Simulation summary

a substitutional fluorine impurity (F_O) in amorphous In-Ga-Zn-O of composition In:Ga:Zn = 3:1:2 (in place of an O atom that was bonded to four In atoms at 2.08, 2.16, 2.20 and 2.28 Å) was studied in r2SCAN (remark: a learned potential made the glass; not checked against measurements; one site in one model), where its Fermi level, counted upwards from the conduction band minimum, at which the ion takes two electrons and parts into a neutral O vacancy and a distant ion (charge +1) equals 0.60 eV.

Mg at the Al position in α-Al₂O₃ (R3̄c) (charge +1, spin 1, about C1 symmetry, nucleus: Al with 6 O at 1.83 to 1.99 Å, 6.6 Å from the atom with the most spin) was studied in r2SCAN on HSE06 geometries, where its aluminum-27 nuclear quadrupole coupling eQV_zz/h equals -2.59 MHz and its net spin within the atom's Voronoi cell equals -0.007 electrons.

SiMe3Cl adsorbed on bare 4H-SiC(11-20) (coverage 0.93 per nm², reacted: split into SiC2H6Cl (on C and Si) and CH3 (on Si), 1 Si-C bond opened) was studied in rev-vdW-DF2//r2SCAN+rVV10 (remark: the same calculation in r2SCAN+rVV10 missed its lab check; other products may be lower), where its ΔE_ads, reactive, from the gas phase (exothermic < 0) equals -2.96 eV.

Within harmonic transition-state theory on rev-vdW-DF2, the SiH₃Cl* → SiH₃* + Cl* step on Ni/Si-terminated NiSi(111) carrying 1.9 preadsorbed N,N'-dimethylacetamidinate (Me-amd) ligands per nm² (1.54 nm² cell, Me-amd: N,N'-dimethylacetamidinate) (remark: this method missed its lab check on clean surfaces' barriers; the layer rearranges into a higher form than its reference, and a lower one may exist; the saddle has no imaginary mode on a rigid slab; the search may have missed a lower arrangement of the layer; a lower path, on which other bonds change too, may exist; the barrier may be too low, as DFT didn't follow the whole path; getting through the layer probably has a higher barrier) is found to have a log10 of the reverse rate coefficient in s⁻¹ per surface site at 300 °C, for unit coverages of the reacting species of -0.4.

Within PBE0-D3(BJ) on r2SCAN+rVV10 geometries, the reaction Al-O + HF → Al-F + H-O of one molecule with one Al-O bond in MgAl₂O₄ in non-crystalline form (one representative site: d(Al–O) = 1.74 Å, attacked Al neighbors 4 O, leaving O neighbors 2 Al + 1 Mg, ∠Al–O–X = 94°, 122° from this bond) (remark: a learned potential made the glass) is found to have a calculated Γ-point band gap of the cell before the molecule is introduced of 5.84 eV.

Within r2SCAN+rVV10, the reaction Si-O + NH3 → Si-NH2 + H-O of one molecule with one Si-O bond in CaMgSi₂O₆ in non-crystalline form (at one 1.6 Å bond picked as typical, with the attacked Si bonded to 4 O, and the leaving O to 1 Si, 1 Mg and 1 Ca at angles of 118° and 144° to the bond, before the molecule comes) (remark: a learned potential made the glass) is found to have a Bader atomic charge Q of the attacked silicon centre of 3.22 e and a Bader charge of the leaving oxygen of -1.62 e.

Within PBE0-D3(BJ)/SMD//B3LYP-D4, the Si(OH)₃-Si(SiH₃)₂GeH₃ + H₂O₂ reaction in water (Si-Si bond oxidation, SiGe cluster model) (3 extra explicit H2O, [etchant] = 1 M, multistep oxidation pathway) (remark: this method missed its lab check) is found to have a largest free energy barrier at 25 °C measured from the reactants or any preceding minimum of 86.4 kJ/mol and a log10 of the per-bond transition state theory rate in s⁻¹ at 25 °C in 1 M etchant of -2.4.

Within DD-PBE0, O at an interstitial site in amorphous In-Ga oxide (In:Ga = 1:1 at. ratio) (site where it relaxes to a peroxide ion at charge 0, O bonded to In (2.26, 2.31, 2.41 Å) and its partner O to In (2.16, 2.30 Å), EF at the conduction band bottom, against ½O₂) (remark: a learned potential made the glass; not checked against measurements, and a related check on crystals missed; one site in one model) is found to have a formation energy in charge state 0 of 1.05 eV and a formation energy in charge state -2 of -1.94 eV.

Within r2SCAN, a N–Al defect pair (N_O–Al_Hf) in HfZrO₄ (hafnium zirconium oxide) (Pc) (polar orthorhombic phase, Hf and Zr in alternate (001) planes, charge +3, at a 3-fold site of O, C1 symmetry, atom: the defect's Al, with 4 O, 1 N, 1 Hf and 1 Zr as neighbours) is found to have an on-site force constant along the stiffest axis (all other atoms fixed) of 31.6 eV/Å², an intermediate principal value of the onsite force-constant tensor Φii (all other atoms clamped) of 22.0 eV/Å² and an on-site IFC (softest axis, other atoms fixed) of 14.1 eV/Å².

Within rev-vdW-DF2, an ordered monolayer of the carboxylic acid C12H24O3 (R-COOH → RCOO* + ½ H2, R = 11-hydroxyundecyl) on bare NiAl(110) (4.33 molecules per nm², 1 per cell) (remark: not checked against measurements) is found to have an energy of reaction per attached molecule starting from the unfunctionalised substrate and the gas (negative if downhill) of -2.47 eV, a SAM formation energy per area vs the unfunctionalized surface and gas-phase precursor (favorable when negative) of -10.7 eV/nm² and a work function Φ of the uncoated substrate of 4.95 eV.

An O atom (of a hydroxyl; neighbours Ga at 1.86 Å (which has 5 O), Ga at 2.02 Å (5 O); H at 1.054 Å; 1.05 Å from the defect) at an O vacancy with two H 2.1 and 4.1 Å away (charge +2; as one H on metal and a hydroxyl; the missing O was bonded to 1 In and 2 Ga; the metals nearest to the vacant site are Ga at 2.4 Å, In at 2.5 Å, Ga at 2.6 Å, In at 3.2 Å and In at 3.3 Å) in amorphous In-Ga-Zn oxide (In:Ga:Zn = 3:2:1) was studied in HSE06 on r2SCAN geometries (remark: such values missed their lab check; a learned potential made the glass; the sign means little, as η is near 1), where its ¹⁷O C_Q equals 3.42 MHz and its electric field gradient asymmetry parameter equals 0.95.

Within ωB97M-V//ωB97X-D3(BJ), the gas-phase protolysis Si(CH3)3(NH2) + NH3 → Si(CH3)2(NH2)2 + CH4 is found to have a ΔHr(T = 298 K) of -67.2 kJ/mol, a free enthalpy of reaction ΔrG at 100 °C and 1 bar of -62.9 kJ/mol, a free enthalpy of reaction ΔrG at 200 °C and 1 bar of -61.9 kJ/mol, a free enthalpy of reaction ΔrG at 300 °C and 1 bar of -60.8 kJ/mol and a free enthalpy of reaction ΔrG at 400 °C and 1 bar of -59.8 kJ/mol.

Cr at the Ga position in zinc-blende GaP (F4̄3m) (charge -2, spin 5/2, about Td symmetry, nucleus: Ga with 4 P at 2.31 to 2.38 Å, 3.83 Å from the atom with the most spin, mean of 12 alike) was studied in HSE06 (remark: the isotropic part lacks core polarization), where its Fermi contact term for ⁶⁹Ga equals 34.4 MHz and its b(⁶⁹Ga) (axial hf term, A∥ = a + 2b) equals 0.62 MHz.

an C atom in an interstitial position near the boundary between nitrided SiO₂ and 4H-SiC polar faces (5.6 Å into the amorphous SiO2 from interface 2, the C face, (000-1), of 4H-SiC against nitrided SiO2, bonded to 2 O + 1 Si at charge +2, bonded to 1 O + 2 Si at charge -2) was studied in HSE06 (remark: one site in one model; includes a wider rearrangement of the stack; its rebonding leaves an atom further out short of a bond; involves a charge that breaks a bond of the interface's own; the defect moves or rebonds away from this site; not converged with the cell's size; this method missed its lab check), where its E(-1/-2) − EV, with EV of amorphous SiO₂ equals 5.19 eV and its (-1/-2) charge transition level below the CBM of amorphous SiO₂ equals 2.28 eV.

Within rev-vdW-DF2, the reaction AlH2(N(CH3)2)* → AlH(N(CH3)2)* + H* on Al/Cu-terminated η2-CuAl(001) (axes b < c < a) (remark: this method missed its lab check) is found to have an activation energy (Ea) relative to the adsorbed reactant state of 0.66 eV and an ETS − E(gas-phase reactant) of -1.93 eV.

Within TASK, hydrogen interstitial near the heterointerface of an amorphous HfO₂ film on amorphous Al₂O₃ (on the a-Al₂O₃ side, 1.9 Å from interface 1, bonds: 1 O at charge +1, 2 Al at charge -1) (remark: one site in one model; one charge is only metastable; the H stays a proton, with its electrons on the stack's own atoms; the same calculation in HSE06 missed its lab check) is found to have an E(+1/0) − EV, with EV of amorphous HfO₂ of 5.78 eV.

the reaction Ru(PhEt)(chd)* → Ru(chd)* + PhEt* on Ru(10-15) precovered with 5.9 NH per nm² (1.69 nm² cell, PhEt: ethylbenzene, chd: 1,3-cyclohexadiene) was studied in RPBE//rev-vdW-DF2 (remark: the layer rearranges into a higher form than its reference, and a lower one may exist; the search may have missed a lower arrangement of the layer), where its ETS − E(gas-phase reactant) equals 1.07 eV.

Pd at the Zr position in monoclinic ZrO₂ (charge +1, spin 1/2, about C1 symmetry, nucleus: Zr with 7 O at 2.05 to 2.36 Å, 2.36 Å from the atom with the most spin) was studied in HSE06 (remark: a lower, rearranged state exists), where its net spin within the atom's Voronoi cell equals -0.010 electrons, its Ns↑ − Ns↓ in the atom's PAW sphere equals -0.002 electrons, its local p-channel spin population (PAW-sphere projection) equals -0.001 electrons and its integrated d spin density inside the atomic PAW sphere equals -0.007 electrons.

gaseous Mo(iPr-guan)(NtBu)2Cl (from the C2/c crystal, 4 f.u. per primitive cell, hypothetical, assumed isostructural with the W analogue) was studied in rev-vdW-DF2, where its electric dipole moment equals 5.35 D, its average Mo–Cl bond length equals 2.384 Å and its average Mo–N bond length equals 1.965 Å.

Within r2SCAN, an O atom (bonded to 2 In and 2 Zn; 3.40 Å from the defect) at an O vacancy holding one H (charge +1; as H on metal; the missing O was bonded to 2 In and 2 Zn; nearest metals In at 1.8 Å, In at 2.1 Å, Zn at 2.4 Å, Zn at 2.7 Å and Zn at 2.9 Å) in amorphous In-Ga-Zn-O (In:Ga:Zn = 5:1:6) (remark: not checked against measurements; a learned potential made the glass; includes a lasting rearrangement of the glass; without the cell's charged background, about 0.2 eV higher per unit of positive charge; with the core hole its sign may differ) is found to have an initial-state oxygen 1s core-electron binding energy minus its mean value in the film without defects of -0.06 eV and an O 1s binding energy shift in the initial-state approximation, relative to the same atom without the defect of -0.02 eV.

Within HSE06 on r2SCAN geometries, an In atom (bonded to 5 O; 3.18 Å from the defect) at interstitial H (charge -1; as a hydroxyl; nearest metals In at 2.5 Å, In at 2.7 Å, In at 2.8 Å, Ga at 2.8 Å and Ga at 2.9 Å) in amorphous In-Ga-Zn-O (In:Ga:Zn = 10:1:1) (remark: such values missed their lab check, which had only other elements; a learned potential made the glass; it may ionize in a larger cell; metals trap two of the electrons, and in HSE06 such forms are almost never as stable as charge +1) is found to have a nuclear quadrupole interaction constant C_Q(¹¹⁵In) of -233 MHz.

the (112̄0) 180° domain boundary of R3c LiNbO₃ (Y wall, -3% biaxial strain perpendicular to the polar axis) was studied in r2SCAN (remark: not checked against measurements), where its γDW equals 192.8 mJ/m² and its polarization jump across the domain wall equals 179.9 μC/cm2.

the aqueous reaction Si(NH₂)₂(OH)-NHSiH₃ + HF₂⁻ (Si–N scission, SiN_x cluster model) (with 2 extra explicit water molecules and 1 M etchant, via an associative route) was studied in ωB97M-V/C-PCM//B3LYP-D4 (remark: this method missed its lab check), where its relative Gibbs energy of the pre-reactive complex (25 °C, separated reactants as zero) equals 26.0 kJ/mol, its Gibbs free energy change at 25 °C from the separated reactants to transition state 1 (Si-F bond-forming step) equals 50.8 kJ/mol, its G(first intermediate, adduct) − G(separated reactants) at 25 °C equals -18.0 kJ/mol, its Gibbs free energy of TS2 (Si–F bond formation) relative to the separated reactants at 25 °C equals 46.4 kJ/mol, its ΔG(IM2) relative to isolated reactants (adduct, T = 25 °C) equals 21.2 kJ/mol and its ΔG‡ for H transfer via TS3 measured from the separated reactants at 25 °C equals 44.2 kJ/mol.

the B-O bond-breaking reaction in wet etching of borosilicate glass (modeled as a B(OH)₂-OSi(OH)₃ cluster) by aqueous OH⁻ (1 explicit waters beyond the reactants, c(etchant) = 1 mol/L, associative) was studied in ωB97M-V/SMD//B3LYP-D4 (remark: this method missed its lab check; with so few waters the separated reactants lie too high, so the etchant seems too reactive), where its relative Gibbs energy of the pre-reactive complex (25 °C, separated reactants as zero) equals -42.9 kJ/mol, its ΔG‡(TS1) relative to separated reactants (B–O formation + 2 H transfers, 25 °C) equals -6.5 kJ/mol, its ΔG(separated reactants → intermediate adduct) at 25 °C equals -52.8 kJ/mol, its Gibbs free energy change ΔG on going from the separated reactants to the second TS (B–O scission) at 25 °C equals -5.1 kJ/mol and its G(product complex) − G(separated reactants) at 25 °C equals -48.8 kJ/mol.

fluorite CoSi₂ Σ3 (112)[11̄0] symmetric tilt grain boundary with Mn replacing Si (0.96 solutes per nm² of boundary) was studied in PBEsol (remark: not checked against measurements), where its segregation energy relative to the equivalent site in bulk CoSi₂ (negative if bound), most stable site equals -0.63 eV.

a Ge vacancy with added 3 H near the interface of pseudomorphic Si0.5Ge0.5 on Si(001) (distance from interface 1 into the Si₀.₅Ge₀.₅: 3.5 Å) was studied in r2SCAN (remark: one site in one model; one charge is only metastable; the same calculation in HSE06 missed its lab check), where its ε(+1/0) − E_VBM, Si₀.₅Ge₀.₅ equals -0.31 eV.

A Ga atom (with a share of the trapped electrons; neighbours O at 1.86, 1.90 and 1.91 Å; nearest metal Zn at 2.40 Å; 1.45 Å from the defect) at an O vacancy (charge 0; the missing O was bonded to 1 Ga and 3 Zn; nearest metals Ga at 1.4 Å, Zn at 1.7 Å, Zn at 2.0 Å, Zn at 2.3 Å and Zn at 3.4 Å) in amorphous GaZnO_x (Ga/Zn = 1/5) was studied in r2SCAN ΔSCF (remark: not checked against measurements; a learned potential made the glass), where its ΔEB(Ga 2p) with respect to the pristine-film Ga average equals -0.60 eV.

Intact adsorbed TaF5 on pristine Mo(110) (coverage = 0.89/nm2) was studied in r2SCAN on r2SCAN+rVV10 geometries (remark: partly dissociated, with a bond stretched by over 18%), where its electron work function (EWF) with adsorbate equals 4.93 eV.

Within HSE06 ΔSCF on r2SCAN geometries, an O atom (neighbours Zn at 1.99 Å (which has 4 O), Zn at 2.00 Å (4 O), In at 2.33 Å (6 O), In at 2.42 Å (6 O), In at 2.58 Å (6 O); 2.69 Å from the defect) at an O vacancy holding one H (charge -1; as H on metal; the missing O was bonded to 1 In and 3 Zn; nearest metals Zn at 2.0 Å, Zn at 2.2 Å, In at 2.2 Å, Zn at 2.4 Å and Zn at 3.2 Å) in amorphous In-Ga-Zn-O (In:Ga:Zn = 2:1:3) (remark: not checked against measurements; a learned potential made the glass; it may ionize in a larger cell; metals trap two of the electrons, and in HSE06 such forms are almost never as stable as charge +1; without the cell's charged background, about 0.2 eV higher per unit of positive charge) is found to have a ΔEB(O 1s) with respect to the pristine-film O average of -0.38 eV.

Within r2SCAN, an In–C defect pair (In_Hf–C_O) in monoclinic HfO₂ (P2₁/c) (global-minimum configuration found for each charge state) (remark: the pair may not be bound; not checked against measurements) is found to have a lowest principal elastic dipole moment at charge -3 and EF = Ev (positive sign: defect expands the lattice) of 12.2 eV, a P2 (principal elastic dipole components ordered P1 ≤ P2 ≤ P3, positive = expansive), q = -3, EF = E_VBM of 16.1 eV and a largest eigenvalue of the defect force-dipole tensor at charge -3, with the Fermi level at the valence band edge (positive when the defect expands the lattice) of 28.8 eV.

Within r2SCAN with semicore states, an O atom (bonded to 2 In and 2 Zn at 1.96 to 2.24 Å) in amorphous InZnO_x (In/Zn = 1/1) (quenched, defect-free, sample ID 5) (remark: such values missed their lab check; a learned potential made the glass) is found to have a ¹⁷O C_Q of -3.39 MHz.

An O atom (bonded to 2 In and 2 Ga; 2.77 Å from the defect) at an O vacancy (charge +2; the missing O was bonded to 1 In and 2 Ga; nearest metals Ga at 2.4 Å, In at 2.5 Å, Ga at 3.4 Å, In at 3.4 Å and Ga at 3.4 Å) in amorphous In-Ga-Zn oxide (In:Ga:Zn = 2:3:1) was studied in r2SCAN (remark: such values missed their lab check; a learned potential made the glass; includes a lasting rearrangement of the glass; the sign means little, as η is near 1), where its ¹⁷O C_Q equals 2.62 MHz and its electric field gradient asymmetry parameter equals 0.91.